SbIn2As3 in P-6m2, neutral Sb vacancy, 24-atom cell, from the pure elements
functional: MACE-MPA-0 (machine-learned potential)
energy of formation: 0.91 eV

tetragonal CdZnO2 in P4/mmm, neutral oxygen monovacancy (V_O) (next to 4 Cd and 2 Zn), 32-atom cell, from the pure elements
functional: MACE-MPA-0 (machine-learned potential)
energy of formation: 3.33 eV

Ta3NbN4O4 in Cm, neutral Ta interstitial, 36-atom cell, from the pure elements
functional: LDA
remark: doubtful: it includes the strain energy of another functional's geometry
energy of formation: 0.30 eV

Ga2AlAs3 in P3m1, neutral Al-on-Ga antisite (site 2 of 2), 24-atom cell, from the pure elements
functional: PBE
energy of formation: -0.28 eV

Al2GaBNP3 in Amm2, neutral Ga vacancy, 32-atom cell, from the pure elements
functional: PBEsol
energy of formation: 3.03 eV

monoclinic Si2CGe in Pm, neutral carbon monovacancy (V_C) (site 2 of 3), 24-atom cell, from the pure elements
functional: PET-OMat-S (machine-learned potential)
energy of formation: 0.35 eV

rhombohedral MgZnO2 in R3m, neutral oxygen monovacancy (V_O) (next to 3 Mg and 1 Zn), 28-atom cell, from the pure elements
functional: PBE
remark: doubtful: it includes the strain energy of another functional's geometry
energy of formation: 5.29 eV

trigonal W3MoS2Se6 in P3m1, neutral selenium monovacancy (V_Se) (site 6 of 6), 36-atom cell, from the pure elements
functional: LDA
remark: doubtful: it includes the strain energy of another functional's geometry
energy of formation: 3.04 eV

tetragonal LaCo2C2 in I4/mmm, neutral carbon monovacancy (V_C), 25-atom cell, from the pure elements
functional: SevenNet-l3i5 (machine-learned potential)
energy of formation: 0.35 eV

tetragonal InGaAl2N4 in P-42m, neutral indium on the aluminum site (In_Al), 32-atom cell, from the pure elements
functional: PBE+D3(BJ)
remark: doubtful: it includes the strain energy of another functional's geometry
energy of formation: 3.10 eV

MgZnSe2 in P3m1, neutral Mg vacancy, 36-atom cell, from the pure elements
functional: PBEsol
energy of formation: 4.74 eV

orthorhombic FeCo2NiB4 in Amm2, neutral nitrogen at an interstitial site (N_i), 24-atom cell, from the pure elements
functional: SevenNet-l3i5 (machine-learned potential)
energy of formation: 2.10 eV

trigonal Nb2W2Se5Te3 in P3m1, neutral tellurium on the niobium site (Te_Nb) (next to 3 Se and 3 Te), 36-atom cell, from the pure elements
functional: rev-vdW-DF2
energy of formation: 3.42 eV

cobalt triantimonide skutterudite, neutral cobalt monovacancy (V_Co), 32-atom cell, Sb-rich
functional: r2SCAN
remark: doubtful
energy of formation: 1.53 eV

trigonal Ta2AgCu3 in P3m1, neutral copper on the silver site (Cu_Ag), 24-atom cell, from the pure elements
functional: PBEsol
energy of formation: -0.03 eV

orthorhombic WMo3Te8 in Pmm2, neutral tellurium monovacancy (V_Te) (site 2 of 4), 24-atom cell, from the pure elements
functional: optB88-vdW
remark: doubtful: it includes the strain energy of another functional's geometry
energy of formation: 2.67 eV